Computed values

Compound	Symmetry	System	Functional	Remark	Result
Mg4CdS5	I-4m2, tetragonal	(001)-oriented surface	r2SCAN meta-GGA	-	E_surf 0.72 J/m²
ErReO5	I-4, tetragonal	-	PBE0	4f levels left out	calculated min. direct gap 5.13 eV
In2Se3 (indium sesquiselenide)	C2, monoclinic	temperature: 600, bands: hse06, carriers: electrons, doping: 19	AMSET without the carriers' screening of phonons (r2SCAN's bands fitted to HSE06's, with spin-orbit coupling)	-	AMSET-calculated electron mobility μe at 600 K 20 cm2/V·s; AMSET-calculated n-type mobility at 600 K along the axis with the second-highest mobility 21 cm2/V·s; POP share of the total electron scattering rate at 600 K (pure crystal) 90 %; inverse electron lifetime due to polar phonons in the impurity-free crystal at 600 K 196.6 per ps; AMSET carrier mobility at an n-type doping level of 10¹⁹ cm⁻³ and T = 600 K 20 cm2/V·s; σ (AMSET, ne = 10¹⁹ cm⁻³, T = 600 K) 31 S/cm
Ta2VMoC4	P63/mmc, hexagonal	-	r2SCAN meta-GGA	-	maximum atomic magnetic moment μ_max 0.69 μB; volume magnetization μ0M 0.00 T; magnitude of the spin polarisation of the Fermi-level density of states 0.00 %; magnetic energy difference ΔE = E_other − EFM (lowest-energy other order) -32 meV per magnetic atom
W3Al	Fm-3m	-	r2SCAN meta-GGA	-	vF (rms) 4.96 10⁵ m/s; plasma frequency along the a axis 5.82 eV; Drude plasma frequency for E ∥ b 5.82 eV; c-axis plasma frequency 5.82 eV
Mg2PdAgGeSb	P21/m, monoclinic	-	r2SCAN+rVV10, from the optical spectrum	-	Drude plasma energy ħω_p 4.36 eV
Bi2SeS2	Pnma, orthorhombic	-	HSE06 hybrid DFT	-	calculated band gap 1.63 eV
Y4Ni3Zn	Pmm2, orthorhombic	-	r2SCAN meta-GGA	-	D_calc 5.95 g/cc; energy relative to the most stable decomposition products 14 meV per atom; cohesive energy 4.35 eV per atom; total DOS at the Fermi energy 0.68 per eV per atom
K5Te	Pmmn, orthorhombic	-	r2SCAN, from the optical spectrum	-	Drude plasma energy ħω_p 2.32 eV
MgNiO3	R-3, rhombohedral	-	r2SCAN+rVV10	-	D_calc 4.73 g/cc; energy relative to the most stable decomposition products 11 meV per atom; cohesive energy 4.84 eV per atom
ZnSc6N4	I4/mmm	-	phonons alone in r2SCAN, at 300 K	-	mean free path of conduction electrons at 300 K with the r2SCAN meta-GGA 9.9 nm
CdBiSb	P1, triclinic	-	HSE06, intrinsic part, bands filled at 300 K	-	spin Hall conductivity (HSE06) 437 ħ/e S/cm; HSE06 spin Hall conductivity with spin polarization parallel to the spin current 435 ħ/e S/cm